Computed values

| Compound | Space group | System | Theory | Remark | Result |
|---|---|---|---|---|---|
| (0001)-oriented ilmenite NiTiO₃ surface | R3̄ | terminated by Ni over 3 O, from the bulk band edges | r2SCAN+U | - | electron affinity 2.44 eV |
| β-Ga₂O₃ | - | molybdenum diffusing interstitially, charge state +2, unpaired electrons: 2 | DFT-HSE06 | In r2SCAN a form with the displaced host atom further from the guest, or the host further rearranged, lies up to 0.3 eV below the lowest compact form; this method missed its lab check | migration barrier (along [0 1 0]) 1.29 eV |
| (1 1 2)-oriented Sr₂ZnF₆ surface | Cmce | terminated by SrF (out of SrF₂) over F, ZnF₂, F, SrF₂ and F, from the bulk band edges | DFT-r2SCAN | - | ionization potential 7.19 eV |
| (0 1 0)-oriented NaCdVO₄ surface | Cmcm | terminated by 2 O over Na, from the bulk band edges | DFT-r2SCAN | - | electron affinity 3.90 eV |
| (1 0 1)-oriented MnAl₃ surface | I4/mmm | terminated by half a plane of Al over Al and Mn | DFT-r2SCAN | - | surface energy 1.33 J/m² |
| (1 0 1)-oriented Nd₂Te₃ surface | Pnma | terminated by Te over Te and Te | r2SCAN+rVV10 | - | outer atoms move out from slab middle (Te) -0.03 Å |
| Cu₃P₄S₃Br₃ | Pnma | substitutional selenium impurity at the bromine site, site 8d at 0.2 0.05 0.84 | r2SCAN with HSE06 band edges | further charges may be stable | zero phonon line (electron capture at charge 0) 1.40 eV; relaxation energy (electron capture at charge 0) 0.21 eV; mean phonon energy (electron capture at charge 0) 27 meV; lower bound on the Huang Rhys factor (electron capture at charge 0) 7.8; classical barrier to nonradiative capture (electron capture at charge 0) 1.67 eV; emission peak if radiative (electron capture at charge 0) 1.19 eV |
| (1 1 0)-oriented rock-salt CsF surface | Fm3̄m | terminated by CsF over CsF | DFT-r2SCAN | - | filled surface states above valence top 0.33 eV; tensile surface stress averaged over directions 0.3 N/m |
| (0 0 1)-oriented α-MnC₂O₄·2H₂O surface | - | terminated by 2 O over CH₂ | r2SCAN+U+rVV10 | - | outer atoms move out from slab middle (O) 0.05 Å |
| luzonite-type Ga₃AlAs₄ | - | gallium vacancy defect | DFT-HSE06 | - | transition level above valence band (-2/-3) 0.99 eV; transition level below conduction band (-2/-3) 0.67 eV |
| BN | F4̄3m | boron-on-nitrogen antisite | DFT-HSE06 | - | transition level above valence band (-1/-2) 3.81 eV; transition level below conduction band (-1/-2) 1.98 eV |
| (011̄5)-oriented Hf₂ZrN₂ surface | R3̄m | terminated by Hf over N | DFT-r2SCAN | - | work function 3.30 eV |
| Zr2Cr3Mn | C2/m | (001) surface, ending in half a plane of Mn over Zr | DFT-r2SCAN | - | surface energy 2.27 J/m² |
| (0 0 1)-oriented In₄AsP₃ surface | Amm2 | terminated by half a plane of In over 2 P, from the bulk band edges | DFT-HSE06 | - | electron affinity 3.92 eV |
| InGa₇As₈ | F4̄3m | arsenic self-interstitial | r2SCAN with HSE06 band edges | - | unpaired electrons (charge +1) 0.00; unpaired electrons (charge 0) 1; unpaired electrons (charge -1) 0.00 |
| BiSiTe₃ | P3̄1m | tellurium vacancy defect, in the growth that favours it most | r2SCAN+rVV10 with HSE06 band edges | further charges may be stable | formation energy with Fermi level at valence band top (charge +2) 1.42 eV; formation energy with Fermi level at valence band top (charge +1) 1.76 eV; formation energy with Fermi level at valence band top (charge 0) 1.60 eV; formation energy with Fermi level at valence band top (charge -2) 3.06 eV; formation energy with Fermi level at valence band top (charge -3) 4.41 eV; formation energy with Fermi level at valence band top (charge -4) 5.91 eV |
| cubic In₂O₃ | - | substitutional iron impurity at the indium site, site 8a at 0 0 0 | r2SCAN with HSE06 band edges | - | unpaired electrons (charge +2) 3; unpaired electrons (charge +1) 4; unpaired electrons (charge 0) 5 |
| Li₅AlO₄ | Pbca | substitutional fluorine impurity at the oxygen site, site 8c at 0.23 0.24 0.75, in the growth that favours it most | r2SCAN with HSE06 band edges | - | formation energy with Fermi level at valence band top (charge +1) -3.30 eV; formation energy with Fermi level at valence band top (charge 0) 2.34 eV; formation energy with Fermi level at valence band top (charge -1) 8.03 eV |
| SrCuScS₃ | Cmcm | substitutional dysprosium impurity at the strontium site, in the growth that favours it most | r2SCAN with HSE06 band edges | - | formation energy with Fermi level at valence band top (charge +1) -0.40 eV; formation energy with Fermi level at valence band top (charge 0) 1.45 eV |
| (1 0 1)-oriented trirutile MgTa₂O₆ surface | - | terminated by half a plane of Mg over O, from the bulk band edges | DFT-r2SCAN | - | ionization potential 7.15 eV |
| (1 1 0)-oriented tetragonal BaNi₂P₄ surface | - | terminated by half a plane of Ba over 2 P | DFT-r2SCAN | - | surface energy 0.66 J/m² |
| LiTiF₅ | C2/c | fluorine self-interstitial, in the growth that favours it most | r2SCAN with HSE06 band edges | - | formation energy with Fermi level at valence band top (charge +1) -0.04 eV; formation energy with Fermi level at valence band top (charge 0) 1.74 eV; formation energy with Fermi level at valence band top (charge -1) 3.77 eV |
| (1 1 0)-oriented In₂Te₂S surface | Imm2 | terminated by Te over In | r2SCAN+rVV10 | - | filled surface states above valence top 0.14 eV; tensile surface stress averaged over directions 0.1 N/m |
| ZnTe | - | tellurium self-interstitial | r2SCAN+rVV10 with HSE06 band edges | - | zero phonon line (electron capture at charge +1) 1.93 eV; relaxation energy (electron capture at charge +1) 0.15 eV; mean phonon energy (electron capture at charge +1) 20 meV; lower bound on the Huang Rhys factor (electron capture at charge +1) 7.4; classical barrier to nonradiative capture (electron capture at charge +1) 5.45 eV; emission peak if radiative (electron capture at charge +1) 1.79 eV |